hybrid DFT (HSE06) run on ordered Hf0.5Zr0.5O2 (Pc), hafnium-site rhodium, M_tot = 0 μ_B at q = -3, M_tot = 1 μ_B at q = -4, metastable state at q = -3 (remark: it has rearranged away from the named sites; one charge is never the lowest (negative U); such values missed their lab check) finished: relaxation energy in charge state -3, from the equilibrium geometry of charge state -4 = 1.52 eV, Huang–Rhys factor on the q = -3 potential energy surface, starting from the q = -4 structure = 43, energy of the effective phonon mode at charge -3, 1D configuration coordinate for the -3/-4 transition = 31 meV, relaxation energy in charge state -4, from the equilibrium geometry of charge state -3 = 1.43 eV, Huang–Rhys factor on the q = -4 potential energy surface, starting from the q = -3 structure = 54, energy of the effective phonon mode at charge -4, 1D configuration coordinate for the -3/-4 transition = 23 meV